DFT results

Ta(C2H4)I4 adsorbed on Al-terminated Al3Ta(110) / rev-vdW-DF2 / shortest bond from adsorbate Ta to surface Al: 2.89 Å / shortest bond from adsorbate Ta to surface Ta: 2.91 Å / shortest bond from adsorbate C to surface Al: 2.25 Å / shortest bond from adsorbate I to surface Al: 2.82 Å / Ta-C bond length within the adsorbate: 2.31 Å / C-C bond length within the adsorbate: 1.48 Å
amorphous Si₃N₄ slab terminated by NH₂ (4.3 nm⁻²) and NH (4.3 nm⁻²), surface N atom (bonded to H and 2 Si, and to Hf of the adsorbate; donating an H bond to N; 0.9 Å below the adsorbate-free surface's top heavy atom) beside reacted HfBr4 (split into Br3Hf (on N) and Br (on Si)), adsorbate coverage of 0.86 per nm² / HSE06 ΔSCF on r²SCAN+rVV10 geometries (remark: its lab check passed, but had no case like this; one small patch, and a learned potential made the glass; the surface is metastable, as it has a lower form; other products may be lower) / core-level N 1s binding energy (from the vacuum level of the adsorbate-free surface, calibrated to one measured line): 402.15 eV / core-level N 1s binding-energy shift (relative to the substrate's own line): 1.08 eV